DFT results

When In-site Mn in cubic In2O3 (charge 0, spin 2, on the In site with 6 O at a mean 2.19 Å, about C2 symmetry, nucleus: In with 6 O at 2.14 to 2.25 Å, 3.39 Å from the atom with the most spin, mean of 2 alike) is calculated with hybrid DFT (HSE06) (remark: the isotropic part lacks core polarization), the smallest-magnitude principal component of the indium-115 hyperfine interaction is 6.77 MHz, the principal ¹¹⁵In hyperfine coupling constant of intermediate magnitude is 7.21 MHz and the largest-magnitude principal value of the ¹¹⁵In hyperfine tensor is 8.50 MHz. We ran hybrid DFT (HSE06) on Ga-site Re in monoclinic ZnGaInO4 in P2/m (Ga and Zn ordered in rows, charge +3, spin 1/2, about Cs symmetry, nucleus: In with 6 O at 2.14 to 2.38 Å, 3.74 Å from the atom with the most spin) (remark: the isotropic part lacks core polarization) and found that its smallest-magnitude principal component of the indium-115 hyperfine interaction is 15.6 MHz, its principal ¹¹⁵In hyperfine coupling constant of intermediate magnitude is 16.2 MHz and its largest-magnitude principal value of the ¹¹⁵In hyperfine tensor is 27.9 MHz.